We ran PBEsol on MgZn7S2O6 in P3m1, no. 156 and found that its directionally averaged hole effective mass (harmonic mean) is 0.526 mₑ, its G_VRH is 35.78 GPa, its VRH-averaged elastic modulus E is 97.41 GPa, its elastic modulus C11 is 163.3 GPa, its elastic modulus C12 is 96.99 GPa and its elastic modulus C13 is 87.48 GPa.

We ran rVV10 on LiYTe2 in R3m, no. 160 and found that its directionally averaged hole effective mass (harmonic mean) is 1.012 mₑ, its G_VRH is 3.59 GPa, its VRH-averaged elastic modulus E is 10.22 GPa, its elastic modulus C11 is 30.34 GPa and its elastic modulus C12 is 19.92 GPa.

We ran PBEsol on CdMn2TiO6 in R3, no. 146 and found that its directionally averaged hole effective mass (harmonic mean) is 0.609 mₑ, its G_VRH is 59.90 GPa, its VRH-averaged elastic modulus E is 161.4 GPa, its elastic modulus C11 is 307.5 GPa, its elastic modulus C12 is 163.8 GPa and its elastic modulus C13 is 119.6 GPa.

When HgBeZn2S4 in R3m, no. 160 is calculated with LDA, the directionally averaged hole effective mass (harmonic mean) is 0.444 mₑ.

When PdO2 in P-3m1, no. 164 is calculated with rev-vdW-DF2, the directionally averaged hole effective mass (harmonic mean) is 3.259 mₑ, the G_VRH is 46.37 GPa, the VRH-averaged elastic modulus E is 115.0 GPa, the elastic modulus C11 is 308.1 GPa and the elastic modulus C12 is 82.94 GPa.

We ran r²SCAN-L on MgCdZn2Te4 in R3m, no. 160 and found that its directionally averaged hole effective mass (harmonic mean) is 0.320 mₑ.

We ran PBEsol on K3H2Br in P-3m1 (remark: doubtful) and found that its directionally averaged hole effective mass (harmonic mean) is 4.196 mₑ.

When Cs2PdTe2 in Immm is calculated with PBEsol, the directionally averaged hole effective mass (harmonic mean) is 0.629 mₑ.

When Sr2LuBiO6 in C2/m, no. 12 is calculated with AM05 (remark: doubtful), the directionally averaged hole effective mass (harmonic mean) is 1.504 mₑ.

When Mg2Pb2SSe3 in P3m1, no. 156 is calculated with PBEsol, the directionally averaged hole effective mass (harmonic mean) is 0.563 mₑ.

We ran LDA (VWN) on PdTeO3 in P2_1/m, no. 11 and found that its directionally averaged hole effective mass (harmonic mean) is 1.512 mₑ.

When CsZnSb in P6_3/mmc, no. 194 is calculated with r2SCAN, the directionally averaged hole effective mass (harmonic mean) is 0.116 mₑ.

When NaIn2Br3 in Immm is calculated with EV93, the directionally averaged hole effective mass (harmonic mean) is 0.621 mₑ.

We ran AM05 on Cd3PFI2 in Pm, no. 6 (remark: doubtful) and found that its directionally averaged hole effective mass (harmonic mean) is 0.321 mₑ.

We ran LDA on Pb2Sb2O4IBr in Pm, no. 6 (remark: doubtful: it relaxed to a cell whose proportions differ from the given one's by over 8%) and found that its directionally averaged hole effective mass (harmonic mean) is 1.224 mₑ, its frequency of the highest optical mode at Γ in the computed cell is 549.8 1/cm and its ΔH_mix relative to PbSbO2I (P21/m) and PbSbO2Br (P21/m) is 4.574 meV per atom.

When Ga4AlAs4N in P1, no. 1 is calculated with LDA, the directionally averaged hole effective mass (harmonic mean) is 0.125 mₑ and the ΔH_mix relative to Ga4AlN5 (I-4) and Ga4AlAs5 (I-4) is 81.74 meV per atom.